formula & case & functional & remark & result \\
\hline
bare Ni(111) & ordered monolayer of the thiol C11H22S (R-SH → RS* + ½ H2, R = undec-10-enyl), 3.85 molecules per nm², 1 per cell & optB88-vdW on rev-vdW-DF2 geometries & not checked against measurements & per-molecule reaction energy ΔE$_r$ (from the uncoated surface and gaseous reactant, ΔE$_r$ < 0 favorable) -2.78 eV \\
rutile GeO$_2$, clean (110) surface & ordered monolayer of the phosphonic acid C6H7O3P (R-PO(OH)2 → RPO3H* + H*, R = phenyl, H* on a surface anion), coverage 3.74 molecules nm⁻², 2 per surface cell & r²SCAN+rVV10 on rev-vdW-DF2 geometries & not checked against measurements; sensitive to the slab's thickness; a proton has passed between the heads, so the equation gives their average form & per-molecule reaction energy ΔE$_r$ (from the uncoated surface and gaseous reactant, ΔE$_r$ < 0 favorable) -3.27 eV \\
bare NiAl(110) & ordered monolayer of the carboxylic acid C7H6O2 (R-COOH → RCOO* + ½ H2, R = phenyl), 4.33 molecules per nm², 2 per cell & rev-vdW-DF2 & not checked against measurements & per-molecule reaction energy ΔE$_r$ (from the uncoated surface and gaseous reactant, ΔE$_r$ < 0 favorable) -1.89 eV; SAM formation energy per area vs the unfunctionalized surface and gas-phase precursor (favorable when negative) -8.2 eV/nm²; WF of the uncoated surface 4.92 eV \\